{"compound": "TaN (tantalum(III) nitride)", "space_group": "P-6m2, hexagonal", "system": "He_i diffusion, [001] direction (fastest transport), He partial pressure 1 bar, extrapolated from infinite dilution, compounds not considered", "method": "r2SCAN + harmonic transition-state theory", "remark": "not checked against measurements", "log₁₀[Φ/(atoms m⁻¹ s⁻¹)] at 100 °C": -68.8, "log₁₀[Φ/(atoms m⁻¹ s⁻¹)] at 400 °C": -31.0, "log₁₀[Φ/(atoms m⁻¹ s⁻¹)] at 800 °C": -13.5}
{"compound": "NiAl (nickel monoaluminide)", "space_group": "Pm-3m, cubic", "system": "F_i diffusion, F2 atmosphere at 1 bar, treated as a dilute solid solution with no compound precipitation", "method": "RPBE + harmonic transition-state theory on rescaled r2SCAN geometries and vibrations", "remark": "not checked against measurements", "log₁₀[Φ/(atoms m⁻¹ s⁻¹)] at 100 °C": 8.7, "log₁₀[Φ/(atoms m⁻¹ s⁻¹)] at 400 °C": 13.0, "log₁₀[Φ/(atoms m⁻¹ s⁻¹)] at 800 °C": 15.0}
{"compound": "Rh (elemental rhodium)", "space_group": "Fm-3m, cubic", "system": "P_i diffusion, in 1 bar PH3 + 1 bar H2, dilute limit assumed, compound phases excluded", "method": "PBEsol + harmonic transition-state theory on rescaled r2SCAN geometries and vibrations", "remark": "not checked against measurements; the small cell strains the saddle, raising its energy", "log₁₀[Φ/(atoms m⁻¹ s⁻¹)] at 100 °C": -18.6, "log₁₀[Φ/(atoms m⁻¹ s⁻¹)] at 400 °C": -0.1, "log₁₀[Φ/(atoms m⁻¹ s⁻¹)] at 800 °C": 8.7}
{"compound": "AuAl2 (gold dialuminide)", "space_group": "Fm-3m, cubic", "system": "O_i diffusion, in 1 bar H2O + 1 bar H2, dilute limit assumed, compound phases excluded", "method": "r2SCAN + harmonic transition-state theory", "remark": "not checked against measurements", "log₁₀[Φ/(atoms m⁻¹ s⁻¹)] at 100 °C": 10.7, "log₁₀[Φ/(atoms m⁻¹ s⁻¹)] at 400 °C": 15.1, "log₁₀[Φ/(atoms m⁻¹ s⁻¹)] at 800 °C": 17.3}
{"compound": "RuAl (ruthenium monoaluminide)", "space_group": "Pm-3m, cubic", "system": "B_i diffusion, in 1 bar B2H6 + 1 bar H2, dilute limit assumed, compound phases excluded", "method": "PBEsol + harmonic transition-state theory on rescaled r2SCAN geometries and vibrations", "remark": "not checked against measurements", "log₁₀[Φ/(atoms m⁻¹ s⁻¹)] at 100 °C": -0.8}
{"compound": "TiAl (titanium monoaluminide)", "space_group": "P4/mmm, tetragonal", "system": "O_i diffusion, direction of maximum diffusivity, only weakly anisotropic, in 1 bar H2O + 1 bar H2, extrapolated from the dilute limit ignoring compound formation", "method": "PBEsol + harmonic transition-state theory on rescaled r2SCAN geometries and vibrations", "remark": "not checked against measurements; run without spin, though r2SCAN would give the crystal moments; a lower path may have been missed; reaching this path from the most stable site may cost more; beyond the dilute limit, so only a formal value", "log₁₀[Φ/(atoms m⁻¹ s⁻¹)] at 100 °C": 21.2, "log₁₀[Φ/(atoms m⁻¹ s⁻¹)] at 400 °C": 20.9, "log₁₀[Φ/(atoms m⁻¹ s⁻¹)] at 800 °C": 21.0}
{"compound": "Ni3Si", "space_group": "Pm-3m", "system": "F migration by the interstitial mechanism, under 1 bar of F2, as if the solution stayed dilute and no compound formed", "method": "r2SCAN + harmonic transition-state theory", "remark": "not checked against measurements", "log₁₀[Φ/(atoms m⁻¹ s⁻¹)] at 100 °C": -19.0, "log₁₀[Φ/(atoms m⁻¹ s⁻¹)] at 400 °C": -2.2, "log₁₀[Φ/(atoms m⁻¹ s⁻¹)] at 800 °C": 5.6}
{"compound": "TiC", "space_group": "Fm-3m", "system": "H migration by the interstitial mechanism, no tunneling, under 1 bar of H2, as if the solution stayed dilute and no compound formed", "method": "r2SCAN + harmonic transition-state theory", "remark": "not checked against measurements", "log₁₀[Φ/(atoms m⁻¹ s⁻¹)] at 100 °C": -0.6, "log₁₀[Φ/(atoms m⁻¹ s⁻¹)] at 400 °C": 8.4, "log₁₀[Φ/(atoms m⁻¹ s⁻¹)] at 800 °C": 12.6}
{"compound": "Mo (molybdenum)", "space_group": "Im-3m, cubic", "system": "N_i diffusion, N2 atmosphere at 1 bar, treated as a dilute solid solution with no compound precipitation", "method": "r2SCAN+rVV10 + harmonic transition-state theory on rescaled r2SCAN geometries and vibrations", "remark": "the same calculation in r2SCAN missed its lab check on diffusivities", "log₁₀[Φ/(atoms m⁻¹ s⁻¹)] at 100 °C": 0.2, "log₁₀[Φ/(atoms m⁻¹ s⁻¹)] at 400 °C": 8.1, "log₁₀[Φ/(atoms m⁻¹ s⁻¹)] at 800 °C": 11.9}
{"compound": "OsAl", "space_group": "Pm-3m", "system": "B migration by the interstitial mechanism, under 1 bar each of B2H6 and H2, as if the solution stayed dilute and no compound formed", "method": "RPBE + harmonic transition-state theory on rescaled r2SCAN geometries and vibrations", "remark": "not checked against measurements; beyond the dilute limit, so only a formal value", "log₁₀[Φ/(atoms m⁻¹ s⁻¹)] at 400 °C": 9.0, "log₁₀[Φ/(atoms m⁻¹ s⁻¹)] at 800 °C": 16.3}
{"compound": "Ti (titanium)", "space_group": "P63/mmc, hexagonal", "system": "N_i diffusion, direction of maximum diffusivity [001], in N2 at 1 bar, extrapolated from infinite dilution, compound phases not considered", "method": "RPBE + harmonic transition-state theory on rescaled r2SCAN geometries and vibrations", "remark": "the same calculation in r2SCAN missed its lab check on diffusivities; beyond the dilute limit, so only a formal value", "log₁₀[Φ/(atoms m⁻¹ s⁻¹)] at 100 °C": 33.3, "log₁₀[Φ/(atoms m⁻¹ s⁻¹)] at 400 °C": 26.6, "log₁₀[Φ/(atoms m⁻¹ s⁻¹)] at 800 °C": 23.6}
{"compound": "TiSi2 (titanium disilicide)", "space_group": "Cmcm, orthorhombic", "system": "F_i diffusion, HF/H2 atmosphere with 1 bar of each gas, along the fastest direction [001], extrapolated from the dilute regime assuming no compound forms", "method": "PBEsol + harmonic transition-state theory on rescaled r2SCAN geometries and vibrations", "remark": "not checked against measurements", "log₁₀[Φ/(atoms m⁻¹ s⁻¹)] at 100 °C": -33.0, "log₁₀[Φ/(atoms m⁻¹ s⁻¹)] at 400 °C": -10.5, "log₁₀[Φ/(atoms m⁻¹ s⁻¹)] at 800 °C": 0.1}
{"compound": "IrSi (iridium monosilicide)", "space_group": "Pnma, orthorhombic", "system": "C_i diffusion, CH4/H2 atmosphere with 1 bar of each gas, along the fastest direction [001], extrapolated from the dilute regime assuming no compound forms", "method": "PBEsol + harmonic transition-state theory on rescaled r2SCAN geometries and vibrations", "remark": "not checked against measurements", "log₁₀[Φ/(atoms m⁻¹ s⁻¹)] at 100 °C": -39.2, "log₁₀[Φ/(atoms m⁻¹ s⁻¹)] at 400 °C": -9.4, "log₁₀[Φ/(atoms m⁻¹ s⁻¹)] at 800 °C": 4.7}
{"compound": "Zr (zirconium)", "space_group": "P63/mmc, hexagonal", "system": "N_i diffusion, direction of maximum diffusivity, only weakly anisotropic, in 1 bar NH3 + 1 bar H2, extrapolated from the dilute limit ignoring compound formation", "method": "PBEsol + harmonic transition-state theory on rescaled r2SCAN geometries and vibrations", "remark": "the same calculation in r2SCAN missed its lab check on diffusivities; beyond the dilute limit, so only a formal value", "log₁₀[Φ/(atoms m⁻¹ s⁻¹)] at 100 °C": 33.1, "log₁₀[Φ/(atoms m⁻¹ s⁻¹)] at 400 °C": 29.0, "log₁₀[Φ/(atoms m⁻¹ s⁻¹)] at 800 °C": 27.4}
{"compound": "Ru (elemental ruthenium)", "space_group": "P63/mmc, hexagonal", "system": "H_i diffusion, over-barrier hopping only, along [001], where transport is fastest, 1 bar H2 atmosphere, treated as an ideal dilute solution without compound formation", "method": "r2SCAN + harmonic transition-state theory", "remark": "this method missed its lab check on activation energies", "log₁₀[Φ/(atoms m⁻¹ s⁻¹)] at 100 °C": 7.5, "log₁₀[Φ/(atoms m⁻¹ s⁻¹)] at 400 °C": 12.7, "log₁₀[Φ/(atoms m⁻¹ s⁻¹)] at 800 °C": 15.1}
{"compound": "IrAl", "space_group": "Pm-3m, cubic", "system": "N_i diffusion, in 1 bar NH3 + 1 bar H2, dilute limit assumed, compound phases excluded", "method": "r2SCAN+rVV10 + harmonic transition-state theory on rescaled r2SCAN geometries and vibrations", "remark": "not checked against measurements; the real crystal is probably full of vacancies, unlike this ideal one", "log₁₀[Φ/(atoms m⁻¹ s⁻¹)] at 100 °C": -36.6, "log₁₀[Φ/(atoms m⁻¹ s⁻¹)] at 400 °C": -9.5, "log₁₀[Φ/(atoms m⁻¹ s⁻¹)] at 800 °C": 3.3}